{"formula": "GeBi2Se2Te2", "sg": "R-3m", "xc": "DFT (r2SCAN)", "remark": "doubtful", "density of states within about 0.2 eV of the Fermi level [states/eV per atom]": 0.109}
{"formula": "tantalum niobium vanadium nitride (Ta3Nb4VN8)", "sg": "Cm", "case": "neutral vacancy on the Nb sublattice (site 3 of 4), 32-atom cell, μi = μi(pure element)", "xc": "DFT (r2SCAN)", "formation energy [eV]": 3.68}
{"formula": "MgCuAl2", "sg": "Cmcm", "case": "Cd substituting for Al, 1 in 16", "xc": "PET-OMAD-S (machine-learned potential)", "substitution energy [eV]": 0.32}
{"formula": "chalcopyrite MgSnAs2", "xc": "DFT-LDA", "theoretical smallest direct gap [eV]": 0.451}
{"formula": "Ga2Al2SbAs3", "sg": "R3m", "xc": "HSE06@PBE", "theoretical band gap [eV]": 1.03}
{"formula": "Ti2CuAl", "sg": "Pmmm", "case": "neutral Ti-on-Al antisite, 32-atom cell, from the pure elements", "xc": "DFT (PBEsol)", "formation energy [eV]": 1.15}
{"formula": "2H-SiC", "sg": "P6_3mc", "case": "(11-20)-oriented surface, H-passivated thin film, t = 6.2 Å", "xc": "DFT (PBE)", "electron affinity [eV]": 1.85}
{"formula": "Mg2Sn5GeO8", "sg": "Pm", "xc": "DFT (PBEsol)", "mean distance from Sn to its 4 nearest neighbours [Å]": 2.236, "mean distance from Ge to its 4 nearest neighbours [Å]": 2.079}